Computed values

a-InGaZnO₄ model prepared by cooling at 3 K/ps, Zn atom (bonded to 4 O; 3.97 Å from the defect) at an O vacancy (charge 0; the missing O was bonded to 3 Ga; nearest metals Ga at 1.7 Å, Ga at 1.9 Å, Ga at 2.4 Å, Ga at 2.8 Å and Zn at 3.3 Å) / DFT (r2SCAN) (remark: such values missed their lab check; a learned potential made the glass) / zinc-67 quadrupolar coupling C_Q: 31.5 MHz / asymmetry parameter η of the electric field gradient tensor: 0.64